| compound | symmetry | case | theory | remark | substitutional energy [eV] |
|---|---|---|---|---|---|
| Au3Cu | Pm-3m, cubic | point defect Cr_Au, on 1 of 24 sublattice sites | MACE-MPA-0 (machine-learned potential) | - | 0.44 |
| MoSTe | - | point defect W_Mo (8-fold site) in a sheet, on 1 of 12 sublattice sites | r2SCAN | - | 0.48 |
| orthorhombic LaYO3 | Pnma, orthorhombic | point defect Lu_Y, on 1 of 8 sublattice sites | r²SCAN+rVV10 | - | -0.09 |
| rock-salt ScSe | Fm-3m, cubic | point defect Ta_Sc, on 1 of 16 sublattice sites | r²SCAN+SOC | doubtful: it includes the strain energy of another functional's geometry | 3.62 |